Computed values

formula & system & functional & remark & result \\
\hline
Si(111)–Y$_{5}$Si$_{3}$ interface, with segregated Ge & - & r²SCAN & - & interface energy per unit area 0.12 J/m2 \\
interface of KNb$_{0.5}$Ta$_{0.5}$O$_{3}$ with LaGaO$_{3}$, pseudomorphic on SrTiO$_{3}$(001) & - & a dielectric-dependent hybrid+SOC & this method failed a lab check: barrier for electrons & E$_{c}$(LaGaO3) - E$_{c}$(KNb0.5Ta0.5O3) 2.429 eV \\
interface of In$_{0.6875}$Al$_{0.3125}$As$_{0.75}$Sb$_{0.25}$ with In$_{0.6875}$Ga$_{0.3125}$As$_{0.4375}$Sb$_{0.5625}$, pseudomorphic on GaSb(001) & - & HSE06+SOC & - & E$_{c}$(In$_{0.6875}$Ga$_{0.3125}$As$_{0.4375}$Sb$_{0.5625}$) - E$_{c}$(In$_{0.6875}$Al$_{0.3125}$As$_{0.75}$Sb$_{0.25}$) -0.137 eV; E$_{v}$(In$_{0.6875}$Al$_{0.3125}$As$_{0.75}$Sb$_{0.25}$) - E$_{v}$(In$_{0.6875}$Ga$_{0.3125}$As$_{0.4375}$Sb$_{0.5625}$) -0.335 eV; calculated energy gap of In$_{0.6875}$Al$_{0.3125}$As$_{0.75}$Sb$_{0.25}$ 0.605 eV; calculated energy gap of In$_{0.6875}$Ga$_{0.3125}$As$_{0.4375}$Sb$_{0.5625}$ 0.133 eV \\
4H-SiC with a Si$_{0.8}$In$_{0.2}$O$_{1.16}$N$_{0.5}$ overlayer & - & r2SCAN with hybrid band edges & a learned potential made the glass; this method failed a lab check: barrier for electrons & conduction band offset (Si$_{0.8}$In$_{0.2}$O$_{1.16}$N$_{0.5}$ relative to 4H-SiC) 0.689 eV \\
Sr(111) coating on Y-terminated YB$_{2}$(0001) & - & r2SCAN+rVV10 & - & work of separation W$_{sep}$ 1.25 J/m2; work of adhesion (limited to the metal's work of cohesion) 0.86 J/m2; wetting angle θ 0 degrees; interfacial separation 3.51 Å \\
MoSi$_{2}$(001) grown on CdZnTe$_{2}$(001) [zincblende (100)] & - & r2SCAN+rVV10 & - & shortest nearest-neighbour distance across the interface 2.61 Å; interfacial dipole shift 0.21 eV \\
GaN with a Be$_{0.7}$B$_{0.3}$O$_{0.84}$N$_{0.21}$ overlayer & - & dielectric-dependent PBE0 & a learned potential made the glass & calculated energy gap of the insulator 7.473 eV \\
Ag on SiGe(001) & - & r2SCAN with HSE06 band edges & - & Φ$_{Bn}$ 0.79 eV; Φ$_{Bp}$ 0.25 eV \\
Pt(111) coating on quartz-structured GeO$_{2}$(0001) & - & r2SCAN+rVV10 with HSE06 band edges & - & Φ$_{Bn}$ 1.22 eV \\
crystalline TaAlN$_{2}$ gate on HfO$_{2}$, with 7 O/nm² at the interface & - & r2SCAN with HSE06 band edges & a learned potential made the glass; doubtful & Φ$_{Bp}$ 3.744 eV \\
SnO$_{2}$(100) covered by HoTl(110) & - & r2SCAN+rVV10 with HSE06 band edges & this method failed a lab check: a barrier's change between two metals on one substrate; 4f levels left out & Φ$_{Bn}$ -0.66 eV; Φ$_{Bp}$ 3.51 eV \\
Pt(001) coating on TiO2-terminated BaTiO$_{3}$(001) & - & r2SCAN+rVV10 & this method failed a lab check: a work of adhesion's change between two substrates & work of separation W$_{sep}$ 1.57 J/m2; work of adhesion (limited to the metal's work of cohesion) 1.57 J/m2; wetting angle θ 112 degrees \\
α-W(110) grown on TiW(110) [bcc (110)] & - & r2SCAN+rVV10 & - & work of separation W$_{sep}$ 6.94 J/m2; shortest nearest-neighbour distance across the interface 2.72 Å; contact potential difference 0.31 eV \\
bilayer TaSe$_{2}$Br$_{2}$ & - & r2SCAN+rVV10 & - & interlayer normal stiffness 43.0 GPa/nm; in-plane interlayer spring constant per unit area (k$_{∥}$) 10.0 GPa/nm; vertical distance between the layers' facing surface atoms 2.247 Å \\
Sc in place of Ti at the interface of TiSi(101) on Si(001) & 0.84×10¹⁴ per cm² & r²SCAN & an idealized interface; this method failed its lab check & E(solute at interface) − E(solute in bulk TiSi) -0.12 eV; ΔΦ$_{Bn}$ (doped − undoped) 0.00 eV \\
Ge with a Be$_{0.9}$Ti$_{0.1}$O$_{1.1}$ overlayer & - & r²SCAN & a learned potential made the glass; this method failed its lab check & density of the insulating layer 2.535 g/cm³; insulator's high-frequency relative permittivity ε$_{∞}$ 2.956 \\
Nb$_{3}$Au(100) grown on MoP$_{2}$(010) & - & r2SCAN+rVV10 & - & work of separation W$_{sep}$ 3.46 J/m2; shortest nearest-neighbour distance across the interface 2.36 Å; contact potential difference -1.10 eV \\
Ba$_{4}$Sb$_{2}$O(001) grown on In$_{2}$S$_{3}$(001) & - & r2SCAN+rVV10 & - & work of separation W$_{sep}$ 0.78 J/m2; shortest nearest-neighbour distance across the interface 2.81 Å; interfacial dipole shift -1.17 eV \\
ZrIr3 on Ge(001) & - & r²SCAN & - & interface energy per unit area 0.35 J/m2 \\
hexagonal Co(10-10) grown on YCuS$_{2}$(100) & - & r2SCAN+rVV10 & - & shortest nearest-neighbour distance across the interface 2.19 Å; interfacial dipole shift 0.24 eV \\
H-terminated diamond(111)–ScSi interface & - & r²SCAN & - & interface energy per unit area 0.36 J/m2 \\
hexagonal CdS(11-20) grown on Li$_{2}$AgSb(110) & - & r2SCAN+rVV10 & - & work of separation W$_{sep}$ 0.61 J/m2; shortest nearest-neighbour distance across the interface 2.27 Å; interfacial dipole shift 0.94 eV \\
Pd(111) grown on IrF$_{3}$(01-12) & - & r2SCAN+rVV10 & this method failed a lab check: work of separation & work of separation W$_{sep}$ 1.37 J/m2 \\
Co in place of Ni at the interface of NiGe(101) on Ge(111) & 1.79×10¹⁴ per cm² & HSE06 & an idealized interface; the same calculation in r2SCAN failed its lab check & Φ$_{Bn}$ 0.49 eV; hole barrier height 0.26 eV \\
Cu(111) coating on KBr(001) & - & r2SCAN+rVV10 & - & interfacial separation 2.95 Å \\
SiGe(001)–Zr$_{6}$FeAl$_{2}$ interface & - & r2SCAN with HSE06 band edges & this method failed its lab check & Φ$_{Bn}$ 0.50 eV; Φ$_{Bp}$ 0.54 eV \\
I4/mmm CaO2(001) on P63mc GaN(10-10) & - & r2SCAN+rVV10 & - & work of separation W$_{sep}$ 0.88 J/m2; shortest nearest-neighbour distance across the interface 2.46 Å; interfacial dipole shift -0.69 eV \\
Cu(001) on TiO2(101) (rutile structure) & - & r2SCAN+rVV10 with HSE06 band edges & - & Φ$_{Bn}$ 0.42 eV \\
PtSi(101) grown on Pt$_{2}$Te$_{3}$(0001) & - & r2SCAN+rVV10 & - & work of separation W$_{sep}$ 1.09 J/m2; shortest nearest-neighbour distance across the interface 2.66 Å; contact potential difference 0.41 eV \\
AlN(0001)–WP$_{2}$ interface & - & r²SCAN & - & interface energy per unit area 2.25 J/m2 \\
AlN(0001)–HfRh$_{3}$ interface & - & r²SCAN & - & interface energy per unit area 2.05 J/m2 \\
Pt$_{3}$Sn(111) coating on PbO(001) & - & r2SCAN+rVV10 & - & interfacial separation 2.60 Å \\